Computed values

crystal; case; functional; remark; molecular adsorption energy (negative if bound) [eV]
amorphous HfO2 film surface with an areal OH density of 6.7/nm²; "tetrakis(dimethylamido)hafnium adsorbed on a full inhibitor layer of butyl(dimethylamino)dimethylsilane (bound by SiMe2(nBu)(NMe2) + H* → SiC6H15* + C2H7N; 2.5 per nm²), less one molecule per cell,, 1.19 nm² cell"; HSE06-D3(BJ)//r2SCAN+rVV10; "not checked against measurements; includes a rearrangement of the surface; one patch of a glass that a learned potential made"; -0.65